We ran r²SCANh on AgF$_3$ (silver(III) fluoride) (P6$_1$22, No. 178) and found that its net magnetic moment is 0.00 μB/atom.

We ran r²SCAN+rVV10 on Ba2NBr (R-3m) and found that its calculated band gap is 1.22 eV.

We ran r²SCAN+U on Ra$_6$Ni$_2$O$_9$ (I4/m, No. 87) and found that its formation energy is -2.19 eV/atom.

We ran r2SCAN on Na$_2$HgHfF$_8$ (I-4, No. 82) and found that its volume is 13.3 Å³/atom.

When MoO$_2$F (P4/mmm, No. 123) is calculated with r²SCAN+rVV10, the density is 4.27 g/cm³, the cohesive energy is 5.41 eV/atom and the states at Fermi level is 0.175 per eV per atom.

When Gd$_3$PbC (Pm-3m, No. 221) is calculated with r2SCAN, the volume is 24.5 Å³/atom.

We ran PBE on CeTcSi2 (P-1) and found that its largest atomic moment is 0.36 μB, its magnetisation is 0.05 T, its size of the spin polarisation at Fermi level is 29 % and its lead of parallel spins over the best other order is 0.0 meV per magnetic atom.

We ran HSE06 on BiHfSbO$_6$ (P312, No. 149) and found that its calculated band gap is 3.77 eV.

When BiTeI (bismuth tellurium iodide) (P3m1, No. 156) is calculated with PBEsol, the change of the gap with temperature near 300 K at a fixed lattice is -0.336 meV/K, the electronic permittivity in PBEsol is 11.8, the static permittivity in PBEsol is 25.4 and the mean energy of the polar phonons in PBEsol is 13 meV. Experiment gives it an electronic permittivity of 19 (in the basal plane).

We ran r2SCAN on Li$_2$SiTeO$_6$ (R3, No. 146) and found that its net magnetic moment is 0.00 μB/atom.

We ran r²SCAN+U on Cs$_3$V$_2$F$_9$ (Ama2, No. 40) and found that its net magnetic moment is 0.00 μB/atom.

We ran r²SCAN+U on KMoF$_6$ (Immm, No. 71) (remark: the magnetic order is undecided) and found that its net magnetic moment is 0.12 μB/atom.